Simulation summary

When Hf₃B₂C₂ [R3̄m] is calculated with r²SCAN, the ρ_ph(300 K) along the most conductive axis is 12.74 μΩ-cm, the resistivity anisotropy ρ_max/ρ_min is 1.12, the ρ_ph(77 K) from Ziman's formula with r2SCAN is 1.12 μΩ-cm, the temperature coefficient of resistivity (TCR) due to electron-phonon scattering at 300 K, calculated with r2SCAN is 0.502 % per K, the τ_Drude (300 K, r2SCAN) is 20.0 fs and the intraband plasma energy at the r2SCAN level is 4.23 eV.
We ran GGA-PBEsol on intermetallic TiVRe₂ [Fm3̄m] and found that its ρ_ph(300 K) along the most conductive axis is 6.21 μΩ-cm, its resistivity anisotropy ρ_max/ρ_min is 1.00, its ρ_ph(77 K) from Ziman's resistivity formula is 0.66 μΩ-cm, its phonon-limited (1/ρ)(dρ/dT) at T = 300 K is 0.390 % per K, its electron momentum relaxation time at 300 K (Drude model) is 16.3 fs and its DFT-PBEsol intraband plasma frequency is 6.96 eV.
When Y₄AsSe₃ [P4/mmm] (spin-orbit: if heavy) is calculated with r²SCAN, the ρ_ph(300 K) along the most conductive axis is 28.18 μΩ-cm, the resistivity anisotropy ρ_max/ρ_min is 1.12, the Ziman resistivity ρ_e-ph at T = 77 K (r²SCAN plus SOC correction, if any) is 5.88 μΩ-cm, the temperature coefficient of the phonon-limited resistivity at 300 K (r2SCAN, with any spin-orbit correction) is 0.348 % per K, the electron Drude lifetime τ_D at T = 300 K from r2SCAN, with spin–orbit correction if any is 5.3 fs and the ω_p (r2SCAN + SOC correction, if any) is 5.51 eV.
When Ti₂AlC MAX phase [P6₃/mmc] is calculated with GGA-PBEsol, the ρ_ph(300 K) along the most conductive axis is 8.38 μΩ-cm, the resistivity anisotropy ρ_max/ρ_min is 4.10, the ρ_ph(77 K) from Ziman's resistivity formula is 0.67 μΩ-cm, the phonon-limited (1/ρ)(dρ/dT) at T = 300 K is 0.448 % per K, the electron momentum relaxation time at 300 K (Drude model) is 30.1 fs and the DFT-PBEsol intraband plasma frequency is 3.81 eV.
When intermetallic Ni₂BeGa [P4/mmm] (spin-orbit: if heavy) is calculated with r²SCAN, the ρ_ph(300 K) along the most conductive axis is 5.24 μΩ-cm, the resistivity anisotropy ρ_max/ρ_min is 1.70, the Ziman resistivity ρ_e-ph at T = 77 K (r²SCAN plus SOC correction, if any) is 0.87 μΩ-cm, the temperature coefficient of the phonon-limited resistivity at 300 K (r2SCAN, with any spin-orbit correction) is 0.390 % per K, the electron Drude lifetime τ_D at T = 300 K from r2SCAN, with spin–orbit correction if any is 18.0 fs and the ω_p (r2SCAN + SOC correction, if any) is 6.14 eV.
When intermetallic Mg₂In [P6̄2m] (spin-orbit: if heavy) is calculated with r²SCAN, the ρ_ph(300 K) along the most conductive axis is 9.81 μΩ-cm, the resistivity anisotropy ρ_max/ρ_min is 1.63, the Ziman resistivity ρ_e-ph at T = 77 K (r²SCAN plus SOC correction, if any) is 2.60 μΩ-cm, the temperature coefficient of the phonon-limited resistivity at 300 K (r2SCAN, with any spin-orbit correction) is 0.350 % per K, the electron Drude lifetime τ_D at T = 300 K from r2SCAN, with spin–orbit correction if any is 9.7 fs and the ω_p (r2SCAN + SOC correction, if any) is 6.18 eV.
We ran GGA-PBEsol on nickel gallium telluride (Ni₃GaTe₂) [P6₃/mmc] and found that its ρ_ph(300 K) along the most conductive axis is 16.54 μΩ-cm, its resistivity anisotropy ρ_max/ρ_min is 4.99, its ρ_ph(77 K) from Ziman's resistivity formula is 3.86 μΩ-cm, its phonon-limited (1/ρ)(dρ/dT) at T = 300 K is 0.357 % per K, its electron momentum relaxation time at 300 K (Drude model) is 13.7 fs and its DFT-PBEsol intraband plasma frequency is 3.97 eV.
When Mg2Cu3Al8Ge2 [I4/mmm] (spin-orbit: if heavy) is calculated with r²SCAN, the ρ_ph(300 K) along the most conductive axis is 17.92 μΩ-cm, the resistivity anisotropy ρ_max/ρ_min is 4.26, the Ziman resistivity ρ_e-ph at T = 77 K (r²SCAN plus SOC correction, if any) is 3.48 μΩ-cm, the temperature coefficient of the phonon-limited resistivity at 300 K (r2SCAN, with any spin-orbit correction) is 0.375 % per K, the electron Drude lifetime τ_D at T = 300 K from r2SCAN, with spin–orbit correction if any is 12.3 fs and the ω_p (r2SCAN + SOC correction, if any) is 4.07 eV.